## Pca2_1 ZrO$_{2}$ (100) slab in vacuum (2 cation layers), polar axis c, in-plane lattice relaxed, with areas as cut, bare
r²SCAN+rVV10 results
remark: not checked against measurements; the film left that phase as it relaxed, and what it became depends on the search
avg. bond length (cation layer no. 1 from the surface, top/bottom avg.): 2.057 Å

## unsupported (-111) nanosheet comprising 5 cationic layers of m-HfO$_{2}$ (P21/c), with 1 HCl taken up on each face per 44 Å² cell
r²SCAN+rVV10 results
remark: not checked against measurements
avg. bond length (cation layer no. 1 from the surface, top/bottom avg.): 2.139 Å
avg. bond length (cation layer no. 2 from the surface, top/bottom avg.): 2.126 Å
avg. bond length (cation layer no. 3 from the surface, top/bottom avg.): 2.125 Å

## a free-standing (110) film of 8 cation layers cut from polar orthorhombic (Pca21) Hf0.5Zr0.5O2, polar axis c, Hf and Zr in alternate planes, in-plane lattice relaxed, with areas as cut, bare
r²SCAN+rVV10 results
remark: not checked against measurements
avg. bond length (cation layer no. 1 from the surface, top/bottom avg.): 2.070 Å
avg. bond length (cation layer no. 2 from the surface, top/bottom avg.): 2.134 Å
avg. bond length (cation layer no. 3 from the surface, top/bottom avg.): 2.137 Å
avg. bond length (cation layer no. 4 from the surface, top/bottom avg.): 2.141 Å